DFT results

formula & symmetry & theory & result \\
\hline
LuSc2AlO6 & R3 & PBEsol & average high-frequency dielectric constant 4.430; directionally averaged long-wavelength refractive index 2.105; birefringence n$_{∥}$ − n$_{⊥}$ relative to the optic axis -0.073 \\
Sr2ZnCdC4N8 & Amm2 & PBEsol & hole effective mass (harmonic mean over directions) 1.641 m₀; highest zone-center phonon frequency of the computed cell 2213 1/cm \\